DFT results

## perovskite CaTiO3 with 1 In for Ti and 1 Nb for Ti in 8 formula units, lowest arrangement found, stress-free, space group P1, pseudocubic axes a ≤ b ≤ c
PBEsol on r²SCAN+rVV10 geometries results
remark: not checked against measurements
mean Born effective charge of Nb along a: 7.85 e
mean Born effective charge of Nb along b: 7.85 e
mean Born effective charge of Nb along c: 6.51 e
mean Born effective charge of In along a: 4.00 e
mean Born effective charge of In along b: 4.06 e
mean Born effective charge of In along c: 4.04 e